Relaxed structures from a DFT study of Ag on B's site in Al7BN8 (Cm)

They can include metastable forms and reference structures, such as a clean host or a free molecule. Learned potentials proposed many of the starting structures, and made any amorphous part.

A periodic cell (AgAl42B5N48, charge +1, atomic moments summing to 2.3 μB), relaxed in r2SCAN with forces of up to 0.13 eV/Å left:
96
Lattice="9.7657 0 0.0055 4.8829 -9.1373 0.0027 -0.0177 0 -10.5579" pbc="T T T"
Al 4.886 -9.136 -10.554
Al 5.011 -6.077 -10.544
N 12.911 -6.095 -10.539
Al 9.894 -3.059 -10.54
N 8.029 -3.042 -10.541
N 3.13 0 -10.512
Al 5.016 0.001 -10.547
Al 7.364 -7.581 -9.745
N 10.407 -7.585 -9.68
Al 12.267 -7.589 -9.684
Al 2.48 -1.557 -9.748
N 5.521 -1.551 -9.682
Al 7.381 -1.549 -9.685
N 5.492 -7.63 -9.629
Al 2.493 -4.625 -9.647
N 10.378 -4.596 -9.621
N 5.497 -4.541 -9.624
Al 7.377 -4.513 -9.644
N 10.374 -1.505 -9.626
N 8.089 -7.315 -8.036
N 3.203 -1.817 -8.036
Al 4.852 -7.551 -7.885
Al 9.956 -7.552 -7.897
Al 4.952 -4.589 -7.854
Al 9.836 -4.547 -7.85
Al 5.07 -1.582 -7.899
Al 9.734 -1.583 -7.882
N 12.726 -7.487 -7.811
N 3.043 -4.77 -7.799
N 7.927 -4.369 -7.794
N 7.837 -1.654 -7.812
N 5.289 -9.136 -7.009
Ag 7.437 -9.133 -7.031
N 10.332 -9.136 -6.991
N 5.544 -6.105 -6.994
N 10.607 -6.056 -6.989
B 12.217 -6.082 -6.989
Al 7.374 -5.964 -6.971
Al 2.49 -3.172 -6.975
N 5.721 -3.079 -6.993
B 7.332 -3.052 -6.992
N 10.425 -3.029 -6.991
Al 7.359 0 -6.974
N 12.761 -6.096 -5.395
N 7.877 -3.041 -5.398
Al 4.886 -6.097 -5.271
N 8.014 -6.095 -5.252
N 3.131 -3.044 -5.256
Al 9.768 -3.039 -5.268
Al 4.917 -9.136 -5.187
Al 9.897 -6.082 -5.244
Al 5.015 -3.056 -5.246
Al 4.972 0.001 -5.19
N 7.938 0 -5.226
N 3.112 0 -4.936
Al 2.505 -4.553 -4.365
N 5.508 -4.603 -4.359
Al 7.387 -4.585 -4.362
N 10.39 -4.534 -4.357
N 5.493 -7.594 -4.342
N 10.405 -7.603 -4.329
Al 12.267 -7.622 -4.336
Al 7.366 -7.515 -4.253
Al 2.483 -1.623 -4.259
N 5.522 -1.533 -4.332
Al 7.384 -1.514 -4.338
N 10.376 -1.542 -4.34
Al 4.96 -7.62 -2.555
Al 9.859 -7.587 -2.557
Al 4.969 -4.563 -2.582
Al 9.851 -4.573 -2.58
Al 4.975 -1.548 -2.56
Al 9.845 -1.515 -2.553
N 12.818 -7.743 -2.504
N 7.941 -7.455 -2.454
N 7.937 -4.684 -2.532
N 3.054 -4.453 -2.535
N 3.056 -1.681 -2.46
N 7.937 -1.394 -2.506
N 5.566 -9.136 -1.71
N 10.599 -9.136 -1.741
N 5.723 -6.084 -1.735
B 7.36 -6.065 -1.711
N 10.45 -6.074 -1.714
Al 12.285 -6.088 -1.701
B 2.476 -3.076 -1.713
N 5.566 -3.061 -1.716
Al 7.402 -3.049 -1.704
N 10.606 -3.05 -1.731
Al 2.521 0 -1.696
B 7.356 -0.001 -1.725
N 7.883 -6.04 -0.156
N 2.999 -3.099 -0.16
N 7.895 -0.001 -0.131
Al 9.784 -6.078 -0.008
Al 4.9 -3.06 -0.01

A periodic cell (AgAl105B14N120, charge -2), relaxed in r2SCAN:
240
Lattice="9.7746 -9.1373 5.2844 -9.7746 -9.1373 -5.2844 4.8652 -9.1373 -10.5552" pbc="T T T"
N -1.67 -20.197 -13.366
N -1.67 -16.353 -13.366
Al -4.92 -16.686 -13.162
Al 0.034 -22.846 -13.12
Al 0.033 -13.705 -13.12
N 0.858 -21.344 -12.271
Ag -2.458 -18.275 -12.342
N 0.579 -18.275 -12.27
N -4.251 -15.213 -12.275
N 0.858 -15.206 -12.271
Al -2.404 -15.132 -12.269
N 2.995 -21.324 -10.668
N 2.995 -15.226 -10.668
N -1.92 -12.173 -10.664
Al -4.912 -15.235 -10.562
Al -0.026 -12.187 -10.554
N 3.12 -24.354 -10.54
Al 0.114 -21.313 -10.534
Al 4.881 -21.327 -10.543
Al -0.007 -18.274 -10.482
N 3.117 -18.275 -10.534
N -1.768 -15.228 -10.527
Al 0.115 -15.237 -10.534
Al 4.881 -15.223 -10.543
N 3.12 -12.196 -10.54
Al 4.868 -9.138 -10.532
N -1.788 -18.275 -10.136
Al 2.459 -10.713 -9.653
N 5.478 -25.9 -9.638
Al 2.481 -22.865 -9.643
N 5.498 -22.824 -9.626
N 0.646 -19.801 -9.618
Al 2.501 -19.775 -9.638
N 5.482 -19.82 -9.626
Al 2.501 -16.775 -9.638
N -4.309 -16.722 -9.626
Al -2.418 -16.692 -9.559
N 0.646 -16.749 -9.618
N 5.482 -16.73 -9.626
N -4.283 -13.734 -9.64
Al -2.4 -13.733 -9.637
N 0.6 -13.682 -9.634
Al 2.481 -13.685 -9.643
N 5.498 -13.727 -9.626
N 0.587 -10.688 -9.646
N 5.478 -10.651 -9.639
Al 4.938 -22.84 -7.852
Al 0.051 -19.817 -7.86
Al 0.051 -16.733 -7.859
Al -4.814 -13.693 -7.86
Al 0.055 -13.725 -7.856
Al 4.938 -13.711 -7.852
Al -4.814 -10.667 -7.859
Al 4.854 -10.727 -7.877
N 3.022 -22.937 -7.805
N 7.893 -22.605 -7.761
N 7.912 -19.895 -7.793
Al 4.942 -19.781 -7.846
Al 9.824 -19.807 -7.845
N 3.031 -19.666 -7.791
N 3.031 -16.885 -7.79
Al 4.943 -16.77 -7.846
N 7.912 -16.655 -7.793
Al 9.825 -16.744 -7.845
N 7.893 -13.946 -7.761
N -1.855 -13.824 -7.794
N 3.022 -13.613 -7.805
N 2.953 -10.883 -7.823
N -6.732 -10.777 -7.818
Al 0.103 -10.64 -7.848
N -1.83 -10.531 -7.795
N 2.953 -7.391 -7.823
N -1.87 -16.56 -7.72
N 0.646 -21.319 -6.98
Al 2.486 -21.311 -6.978
N 5.685 -21.305 -7.009
B 7.336 -21.307 -7.009
N 10.416 -21.32 -6.988
N 0.799 -18.275 -7.015
B 2.443 -18.275 -7.003
N 5.532 -18.276 -6.981
Al 7.371 -18.275 -6.969
N 10.582 -18.275 -7.003
N -4.081 -15.224 -7
B -2.433 -15.239 -6.97
N 0.646 -15.232 -6.98
Al 2.486 -15.24 -6.978
N 5.685 -15.246 -7.009
B 7.336 -15.244 -7.009
N 10.416 -15.23 -6.988
Al 7.371 -12.281 -6.985
B -7.307 -12.207 -7.008
N -4.222 -12.181 -7.001
Al -2.38 -12.178 -6.979
N 0.792 -12.203 -7.008
B 2.418 -12.186 -7.023
N 5.523 -12.201 -6.99
N -4.05 -9.137 -7.022
B -2.405 -9.137 -7.001
N 0.738 -9.137 -7
Al 2.653 -9.137 -6.975
N 5.023 -9.138 -7.032
N -6.79 -12.209 -5.497
N 2.969 -18.275 -5.4
N 12.736 -18.275 -5.375
N -1.919 -15.214 -5.36
N 7.854 -15.239 -5.38
N 2.961 -12.182 -5.396
N -1.844 -9.137 -5.424
N 2.961 -6.092 -5.396
N 3.13 -21.316 -5.254
Al 5.01 -21.319 -5.251
Al 0.117 -18.275 -5.255
Al 4.873 -18.275 -5.266
Al -0.018 -15.227 -5.267
N 3.13 -15.234 -5.254
Al 5.01 -15.23 -5.252
Al 9.749 -15.225 -5.27
Al -4.888 -12.161 -5.278
N -1.744 -12.193 -5.255
Al 0.123 -12.196 -5.253
Al 4.862 -12.178 -5.278
N -6.625 -9.138 -5.255
Al -4.733 -9.138 -5.256
Al 0.054 -9.137 -5.292
Al 0.123 -6.079 -5.253
N 8.007 -18.275 -5.246
Al 9.88 -18.275 -5.249
N 8.006 -12.185 -5.242
N 3.032 -9.137 -5.16
Al 4.905 -9.137 -5.217
N 0.604 -19.821 -4.354
Al 2.488 -19.827 -4.364
N 5.498 -19.772 -4.352
Al -2.396 -16.781 -4.356
N 5.498 -16.778 -4.352
N 0.605 -16.729 -4.354
Al 2.488 -16.723 -4.364
N 10.362 -16.725 -4.361
Al 12.234 -16.7 -4.369
Al -2.406 -13.658 -4.35
N 0.615 -13.737 -4.353
Al 2.494 -13.736 -4.375
N 5.491 -13.678 -4.356
Al 7.373 -13.68 -4.354
N 10.375 -13.731 -4.35
Al -7.27 -10.688 -4.424
N -4.19 -10.675 -4.399
Al -2.337 -10.677 -4.385
Al -7.27 -7.587 -4.425
N -4.19 -7.601 -4.4
Al -2.338 -7.598 -4.385
N 0.615 -4.538 -4.353
Al 2.494 -4.539 -4.374
Al 7.383 -19.764 -4.349
Al 7.383 -16.785 -4.348
N -4.294 -13.668 -4.346
N 0.587 -10.652 -4.34
N 5.465 -10.69 -4.342
Al 7.356 -10.721 -4.275
Al 2.46 -10.645 -4.334
N 0.588 -7.622 -4.34
Al 2.461 -7.629 -4.334
Al 0.074 -16.765 -2.572
Al 9.877 -16.772 -2.563
Al 4.961 -16.744 -2.575
Al 0.076 -13.694 -2.58
Al 4.96 -13.718 -2.576
Al 9.829 -13.688 -2.572
Al -4.758 -10.713 -2.626
Al 0.061 -10.67 -2.563
Al 4.944 -10.652 -2.563
Al -4.758 -7.562 -2.627
Al 0.062 -7.604 -2.563
Al 4.944 -7.622 -2.563
Al 0.076 -4.582 -2.579
N -1.846 -16.879 -2.512
N 7.945 -16.88 -2.51
N 3.043 -16.635 -2.533
N 3.041 -13.814 -2.541
N -1.834 -13.581 -2.519
N 7.919 -13.588 -2.511
N -1.847 -10.775 -2.514
N 3.03 -10.538 -2.494
N 3.03 -7.737 -2.494
N -1.847 -7.5 -2.514
N -1.834 -4.694 -2.519
N 3.042 -4.461 -2.54
N 7.904 -10.852 -2.436
N 0.66 -18.275 -1.703
Al 2.506 -18.275 -1.699
Al -2.383 -15.223 -1.706
N 0.819 -15.224 -1.746
B 2.467 -15.206 -1.723
N 5.552 -15.23 -1.717
Al 7.394 -15.233 -1.694
N 10.567 -15.209 -1.724
B 12.192 -15.227 -1.739
B -2.42 -12.199 -1.7
N 0.661 -12.185 -1.708
Al 2.502 -12.187 -1.694
N 5.694 -12.188 -1.715
B 7.342 -12.173 -1.686
Al -2.422 -9.137 -1.698
N 0.824 -9.137 -1.727
B 2.453 -9.137 -1.704
N 5.542 -9.137 -1.708
Al 7.385 -9.137 -1.702
B -2.419 -6.076 -1.7
N 0.662 -6.09 -1.708
Al 2.502 -6.088 -1.693
Al -2.383 -3.052 -1.706
N 0.819 -3.051 -1.746
N 2.984 -15.203 -0.213
N 7.855 -12.198 -0.076
N 2.984 -9.138 -0.108
Al 4.886 -15.251 0.006
Al 0.133 -15.221 0.015
N 8.03 -15.218 0.03
N 3.131 -12.185 0.036
Al 5.007 -12.193 0.037
Al 9.756 -12.186 0.018
Al 0.128 -9.138 0.025
Al 4.884 -9.138 0.01
N 8.013 -9.137 0.036
N 3.131 -6.09 0.036
Al 5.007 -6.083 0.037
Al 0.133 -3.054 0.015
Al 7.368 -13.753 0.934
Al 2.515 -13.692 0.928
N 5.48 -13.744 0.939
Al 2.498 -10.69 0.924
N 5.497 -10.638 0.93
Al 7.379 -10.631 0.928
Al 2.498 -7.585 0.924
N 5.497 -7.638 0.931
Al 2.515 -4.583 0.928
Al 9.849 -10.649 2.712
N 7.929 -10.533 2.772
B 7.346 -9.138 3.578

A periodic cell (AgAl105B14N120, atomic moments summing to 1.5 μB), relaxed in r2SCAN:
240
Lattice="9.7746 -9.1373 5.2844 -9.7746 -9.1373 -5.2844 4.8652 -9.1373 -10.5552" pbc="T T T"
N -1.701 -20.162 -13.321
N -1.701 -16.388 -13.322
Al -4.901 -16.681 -13.162
Al 0.043 -22.876 -13.126
Al 0.043 -13.674 -13.126
Ag -2.297 -18.274 -12.402
N 0.846 -21.361 -12.271
N 0.545 -18.275 -12.286
N -4.249 -15.211 -12.274
N 0.845 -15.189 -12.272
Al -2.409 -15.087 -12.265
N 2.982 -21.332 -10.669
N 2.982 -15.218 -10.669
N -1.922 -12.17 -10.669
Al -4.915 -15.226 -10.56
Al -0.027 -12.176 -10.552
N 3.118 -24.367 -10.532
Al 0.116 -21.33 -10.53
Al 4.874 -21.326 -10.548
Al 0.046 -18.275 -10.483
N 3.094 -18.275 -10.539
N -1.769 -15.221 -10.533
Al 0.116 -15.221 -10.53
Al 4.874 -15.224 -10.548
N 3.117 -12.183 -10.532
Al 4.864 -9.138 -10.542
N -1.803 -18.275 -10.228
Al 2.46 -10.696 -9.652
N 5.485 -25.904 -9.634
Al 2.477 -22.879 -9.64
N 5.491 -22.822 -9.628
N 0.632 -19.801 -9.618
Al 2.502 -19.782 -9.634
N 5.472 -19.819 -9.63
Al 2.502 -16.769 -9.634
N -4.3 -16.72 -9.629
Al -2.423 -16.657 -9.554
N 0.632 -16.749 -9.618
N 5.472 -16.731 -9.63
N -4.283 -13.733 -9.641
Al -2.402 -13.72 -9.636
N 0.596 -13.673 -9.63
Al 2.477 -13.672 -9.64
N 5.49 -13.728 -9.628
N 0.588 -10.681 -9.636
N 5.484 -10.646 -9.633
Al 4.934 -22.835 -7.854
Al -4.822 -13.696 -7.863
Al 0.057 -13.718 -7.851
Al 4.933 -13.715 -7.854
Al -4.819 -10.671 -7.862
Al 4.874 -10.731 -7.877
Al 0.066 -10.647 -7.854
N 3.019 -22.961 -7.799
N 7.9 -22.602 -7.778
N 7.907 -19.896 -7.794
Al 0.066 -19.819 -7.844
Al 4.941 -19.78 -7.847
Al 9.823 -19.8 -7.847
N 3.028 -19.671 -7.791
N 3.027 -16.88 -7.791
Al 4.941 -16.771 -7.846
Al 9.823 -16.751 -7.848
Al 0.066 -16.732 -7.844
N 7.907 -16.655 -7.795
N 7.9 -13.949 -7.777
N -1.857 -13.828 -7.793
N 3.018 -13.589 -7.798
N -6.735 -10.783 -7.81
N 2.978 -10.821 -7.807
N -1.852 -10.534 -7.797
N 2.978 -7.454 -7.807
N -1.856 -16.591 -7.739
N 0.649 -21.327 -6.981
Al 2.488 -21.318 -6.975
N 5.686 -21.306 -7.01
B 7.335 -21.291 -7.013
N 10.418 -21.306 -6.981
N 0.804 -18.276 -7.012
B 2.443 -18.275 -6.994
N 5.528 -18.275 -6.981
Al 7.366 -18.275 -6.967
N 10.582 -18.275 -7.002
B 7.335 -15.258 -7.013
N -4.077 -15.227 -7.007
B -2.438 -15.227 -6.971
N 0.649 -15.224 -6.981
Al 2.488 -15.232 -6.974
N 5.685 -15.244 -7.01
N 10.418 -15.244 -6.981
Al 7.364 -12.327 -6.98
B -7.314 -12.208 -7.013
N -4.229 -12.186 -7.006
Al -2.391 -12.182 -6.981
N 0.799 -12.188 -7.009
B 2.421 -12.184 -7.002
N 5.524 -12.202 -6.989
N -4.066 -9.137 -7.022
B -2.43 -9.138 -7.005
N 0.666 -9.138 -6.996
Al 2.514 -9.138 -6.98
N 5.294 -9.137 -7.014
N -6.788 -12.222 -5.478
N 2.968 -18.275 -5.399
N 12.737 -18.275 -5.381
N -1.918 -15.22 -5.378
N 7.852 -15.243 -5.383
N 2.959 -12.18 -5.398
N -1.883 -9.138 -5.416
N 2.96 -6.095 -5.398
N 3.129 -21.321 -5.252
Al 5.006 -21.316 -5.253
Al 4.869 -18.275 -5.268
Al -0.017 -15.228 -5.267
N 3.129 -15.229 -5.252
Al 5.006 -15.233 -5.252
Al 9.747 -15.237 -5.267
Al -4.888 -12.184 -5.291
N -1.752 -12.193 -5.258
Al 0.117 -12.193 -5.254
Al 4.858 -12.187 -5.275
Al -4.743 -9.138 -5.262
Al 0.007 -9.138 -5.282
Al 0.117 -6.083 -5.255
Al 0.121 -18.275 -5.249
N 8.005 -18.275 -5.244
Al 9.877 -18.275 -5.25
N 8.005 -12.192 -5.248
N -6.635 -9.138 -5.242
N 3.067 -9.138 -5.22
Al 4.929 -9.138 -5.198
N 0.607 -19.824 -4.354
Al 2.489 -19.829 -4.364
N 5.491 -19.771 -4.352
Al 7.37 -19.763 -4.354
Al -2.396 -16.783 -4.357
N 5.49 -16.779 -4.352
Al 7.37 -16.788 -4.354
N 0.607 -16.727 -4.354
Al 2.489 -16.721 -4.364
N 10.363 -16.731 -4.351
Al 12.234 -16.717 -4.368
Al -2.403 -13.668 -4.355
N 0.608 -13.734 -4.355
Al 2.486 -13.737 -4.372
N 5.491 -13.68 -4.357
Al 7.372 -13.693 -4.351
Al -7.275 -10.702 -4.449
N -4.221 -10.687 -4.4
Al -2.359 -10.687 -4.387
Al -7.275 -7.573 -4.45
N -4.222 -7.589 -4.401
Al -2.359 -7.589 -4.388
Al 2.461 -7.636 -4.35
N 0.608 -4.542 -4.355
Al 2.486 -4.538 -4.371
N -4.29 -13.679 -4.35
N 10.37 -13.74 -4.346
Al 7.351 -10.757 -4.27
N 5.475 -10.693 -4.344
N 0.585 -10.643 -4.348
Al 2.461 -10.639 -4.349
N 0.585 -7.633 -4.349
Al 0.075 -16.766 -2.575
Al 9.841 -16.766 -2.569
Al 4.955 -16.741 -2.577
Al 0.073 -13.695 -2.58
Al 4.952 -13.715 -2.579
Al 9.831 -13.695 -2.568
Al -4.734 -10.743 -2.626
Al 0.054 -10.671 -2.57
Al 4.938 -10.652 -2.561
Al 0.054 -7.605 -2.57
Al 4.938 -7.622 -2.561
Al -4.735 -7.532 -2.627
Al 0.073 -4.581 -2.58
N -1.843 -16.881 -2.515
N 7.923 -16.879 -2.512
N 3.039 -16.629 -2.525
N 3.035 -13.818 -2.538
N -1.839 -13.587 -2.517
N 7.917 -13.584 -2.509
N -1.867 -10.779 -2.519
N 7.919 -10.821 -2.455
N 3.025 -10.534 -2.514
N 3.025 -7.741 -2.514
N -1.868 -7.497 -2.52
N -1.84 -4.689 -2.517
N 3.035 -4.458 -2.537
N 0.663 -18.275 -1.704
Al 2.506 -18.275 -1.702
Al -2.383 -15.235 -1.702
N 0.819 -15.226 -1.742
B 2.46 -15.206 -1.731
N 5.545 -15.226 -1.722
Al 7.384 -15.231 -1.697
N 10.574 -15.224 -1.725
B 12.196 -15.228 -1.718
B -2.422 -12.217 -1.701
N 0.654 -12.182 -1.714
Al 2.494 -12.183 -1.702
N 5.698 -12.186 -1.723
B 7.336 -12.186 -1.686
Al -2.42 -9.138 -1.709
N 0.812 -9.138 -1.733
B 2.446 -9.137 -1.711
N 5.539 -9.137 -1.711
Al 7.38 -9.137 -1.683
B -2.422 -6.059 -1.701
N 0.653 -6.093 -1.714
Al 2.494 -6.093 -1.702
N 0.819 -3.05 -1.742
Al -2.382 -3.041 -1.702
N 2.986 -15.191 -0.193
N 7.856 -12.192 -0.093
N 2.977 -9.138 -0.12
Al 0.127 -15.221 0.015
Al 4.887 -15.229 -0.007
N 8.022 -15.22 0.026
N 3.131 -12.174 0.024
Al 5.008 -12.183 0.032
Al 9.758 -12.185 0.017
Al 0.117 -9.138 0.021
Al 4.878 -9.138 0.009
N 8.018 -9.137 0.04
N 3.131 -6.102 0.025
Al 5.007 -6.093 0.032
Al 0.127 -3.055 0.015
Al 2.506 -13.667 0.917
N 5.485 -13.735 0.934
Al 7.372 -13.745 0.929
Al 2.492 -10.685 0.918
N 5.497 -10.635 0.929
Al 7.379 -10.629 0.928
Al 2.491 -7.591 0.918
N 5.497 -7.641 0.929
Al 2.506 -4.609 0.917
Al 9.849 -10.648 2.71
N 7.931 -10.532 2.769
B 7.346 -9.138 3.57

A periodic cell (AgAl105B14N120, charge -1, atomic moments summing to 0.8 μB), relaxed in r2SCAN:
240
Lattice="9.7746 -9.1373 5.2844 -9.7746 -9.1373 -5.2844 4.8652 -9.1373 -10.5552" pbc="T T T"
N -1.696 -20.185 -13.363
N -1.696 -16.365 -13.364
Al -4.892 -16.687 -13.164
Al 0.035 -22.861 -13.123
Al 0.035 -13.69 -13.124
N 0.846 -21.351 -12.273
Ag -2.321 -18.275 -12.337
N 0.532 -18.275 -12.273
N -4.249 -15.213 -12.274
N 0.845 -15.199 -12.273
Al -2.404 -15.113 -12.269
N 2.985 -21.328 -10.669
N 2.985 -15.221 -10.669
N -1.922 -12.171 -10.668
Al -4.909 -15.228 -10.559
Al -0.027 -12.18 -10.554
N 3.117 -24.362 -10.535
Al 0.111 -21.32 -10.532
Al 4.874 -21.326 -10.547
Al -0.004 -18.275 -10.461
N 3.099 -18.274 -10.539
N -1.771 -15.226 -10.528
Al 0.111 -15.23 -10.531
Al 4.874 -15.223 -10.547
N 3.117 -12.187 -10.535
Al 4.866 -9.137 -10.544
N -1.808 -18.275 -10.14
Al 2.464 -10.699 -9.652
N 5.48 -25.903 -9.641
Al 2.477 -22.873 -9.642
N 5.491 -22.823 -9.629
N 0.637 -19.803 -9.615
Al 2.496 -19.778 -9.637
N 5.474 -19.819 -9.631
Al 2.496 -16.771 -9.636
N -4.305 -16.715 -9.62
N 0.637 -16.746 -9.615
N 5.474 -16.731 -9.631
N -4.284 -13.731 -9.641
Al -2.401 -13.726 -9.637
N 0.596 -13.676 -9.634
Al 2.477 -13.676 -9.642
N 5.491 -13.727 -9.629
N 0.59 -10.683 -9.639
N 5.481 -10.646 -9.641
Al -2.416 -16.676 -9.543
Al 4.937 -22.84 -7.854
Al -4.821 -13.695 -7.862
Al 0.056 -13.717 -7.854
Al 4.937 -13.71 -7.854
Al -4.82 -10.669 -7.864
Al 4.883 -10.725 -7.879
Al 0.072 -10.646 -7.855
N 3.021 -22.959 -7.801
N 7.894 -22.604 -7.771
N 7.907 -19.895 -7.796
Al 0.054 -19.822 -7.849
Al 4.939 -19.78 -7.849
Al 9.822 -19.803 -7.847
N 3.027 -19.67 -7.793
N 3.027 -16.88 -7.793
Al 4.939 -16.77 -7.849
Al 0.053 -16.728 -7.849
N 7.907 -16.655 -7.796
Al 9.822 -16.747 -7.847
N 7.894 -13.947 -7.771
N -1.855 -13.82 -7.793
N 3.02 -13.591 -7.801
N -6.737 -10.782 -7.82
N 2.981 -10.825 -7.81
N -1.847 -10.532 -7.798
N 2.981 -7.449 -7.81
N -1.867 -16.563 -7.715
N 0.647 -21.328 -6.98
Al 2.486 -21.318 -6.979
N 5.683 -21.305 -7.012
B 7.334 -21.3 -7.013
N 10.416 -21.314 -6.985
N 0.799 -18.275 -7.015
B 2.44 -18.275 -7
N 5.529 -18.275 -6.984
Al 7.368 -18.275 -6.97
N 10.581 -18.275 -7.004
B 7.334 -15.251 -7.013
N -4.082 -15.222 -7.001
B -2.434 -15.235 -6.966
N 0.647 -15.223 -6.98
Al 2.486 -15.232 -6.979
N 5.683 -15.245 -7.012
N 10.415 -15.237 -6.985
Al 7.37 -12.3 -6.984
B -7.312 -12.21 -7.015
N -4.23 -12.182 -7.005
Al -2.39 -12.179 -6.981
N 0.801 -12.188 -7.01
B 2.425 -12.182 -7.005
N 5.525 -12.2 -6.989
N -4.062 -9.137 -7.026
B -2.425 -9.137 -7.006
N 0.676 -9.137 -6.998
Al 2.53 -9.137 -6.979
N 5.275 -9.137 -7.014
N -6.795 -12.216 -5.497
N 2.966 -18.274 -5.403
N 12.736 -18.275 -5.383
N -1.92 -15.212 -5.363
N 7.852 -15.242 -5.383
N 2.963 -12.179 -5.4
N -1.871 -9.137 -5.42
N 2.963 -6.095 -5.4
N 3.128 -21.32 -5.256
Al 5.007 -21.318 -5.254
Al 0.116 -18.275 -5.253
Al 4.868 -18.275 -5.271
Al 9.878 -18.275 -5.251
Al -0.02 -15.224 -5.267
N 3.128 -15.229 -5.256
Al 5.006 -15.231 -5.254
Al 9.747 -15.232 -5.269
Al -4.894 -12.171 -5.287
N -1.748 -12.189 -5.257
Al 0.12 -12.19 -5.254
Al 4.865 -12.183 -5.275
N -6.631 -9.138 -5.26
Al -4.743 -9.138 -5.264
Al 0.017 -9.137 -5.284
Al 0.121 -6.085 -5.254
N 8.006 -18.275 -5.246
N 8.003 -12.186 -5.244
N 3.072 -9.137 -5.216
Al 4.945 -9.137 -5.197
N 0.604 -19.823 -4.358
Al 2.487 -19.829 -4.369
N 5.491 -19.771 -4.355
Al 7.372 -19.764 -4.355
Al -2.398 -16.78 -4.357
N 5.491 -16.779 -4.356
Al 7.372 -16.786 -4.355
N 0.604 -16.726 -4.358
Al 2.487 -16.72 -4.369
N 10.365 -16.729 -4.355
Al 12.238 -16.713 -4.368
Al -2.408 -13.659 -4.353
N 0.611 -13.731 -4.355
Al 2.489 -13.735 -4.375
N 5.491 -13.681 -4.357
Al 7.373 -13.686 -4.353
Al -7.272 -10.694 -4.447
N -4.21 -10.68 -4.404
Al -2.356 -10.681 -4.387
Al -7.272 -7.58 -4.448
N -4.21 -7.596 -4.404
Al -2.356 -7.593 -4.387
N 0.611 -4.544 -4.355
Al 2.489 -4.54 -4.375
N -4.296 -13.671 -4.348
N 10.371 -13.736 -4.349
N 5.47 -10.697 -4.335
Al 7.358 -10.736 -4.258
N 0.591 -10.642 -4.346
Al 2.469 -10.637 -4.349
N 0.591 -7.632 -4.346
Al 2.469 -7.636 -4.349
Al 0.073 -16.763 -2.577
Al 9.846 -16.766 -2.57
Al 4.954 -16.741 -2.579
Al 0.071 -13.691 -2.582
Al 4.954 -13.716 -2.578
Al 9.83 -13.695 -2.57
Al -4.759 -10.733 -2.635
Al 0.053 -10.667 -2.568
Al 4.94 -10.654 -2.558
Al 0.054 -7.607 -2.568
Al 4.94 -7.619 -2.558
Al -4.759 -7.542 -2.635
Al 0.071 -4.583 -2.581
N -1.846 -16.879 -2.515
N 7.927 -16.879 -2.514
N 3.038 -16.63 -2.536
N 3.036 -13.811 -2.544
N -1.841 -13.581 -2.518
N 7.919 -13.592 -2.509
N -1.864 -10.773 -2.518
N 3.026 -10.533 -2.508
N 3.026 -7.741 -2.508
N -1.864 -7.502 -2.518
N -1.841 -4.694 -2.518
N 3.036 -4.463 -2.543
N 7.908 -10.849 -2.431
N 0.66 -18.274 -1.71
Al 2.505 -18.274 -1.71
Al -2.385 -15.228 -1.704
N 0.815 -15.222 -1.748
B 2.462 -15.202 -1.73
N 5.545 -15.229 -1.721
Al 7.385 -15.232 -1.696
N 10.575 -15.224 -1.725
B 12.2 -15.23 -1.721
B -2.426 -12.207 -1.701
N 0.654 -12.18 -1.713
Al 2.495 -12.182 -1.7
N 5.693 -12.19 -1.717
B 7.341 -12.177 -1.682
Al -2.439 -9.137 -1.701
N 0.815 -9.137 -1.731
B 2.447 -9.137 -1.71
N 5.539 -9.137 -1.708
Al 7.382 -9.137 -1.693
B -2.426 -6.068 -1.701
N 0.654 -6.095 -1.713
Al 2.495 -6.092 -1.7
N 0.815 -3.053 -1.748
Al -2.384 -3.047 -1.705
N 2.98 -15.195 -0.213
N 7.854 -12.199 -0.079
N 2.978 -9.137 -0.117
Al 0.129 -15.221 0.012
Al 4.88 -15.241 -0.003
N 8.026 -15.223 0.028
N 3.128 -12.179 0.028
Al 5.005 -12.189 0.034
Al 9.755 -12.189 0.018
Al 0.116 -9.137 0.021
Al 4.879 -9.138 0.01
N 8.013 -9.137 0.04
N 3.128 -6.096 0.028
Al 5.004 -6.087 0.035
Al 0.129 -3.054 0.013
Al 7.367 -13.752 0.931
Al 2.508 -13.681 0.92
N 5.478 -13.742 0.936
Al 2.492 -10.687 0.918
N 5.494 -10.637 0.929
Al 7.377 -10.631 0.928
Al 2.492 -7.588 0.919
N 5.494 -7.638 0.929
Al 2.508 -4.594 0.92
Al 9.848 -10.649 2.707
N 7.929 -10.533 2.77
B 7.346 -9.137 3.571
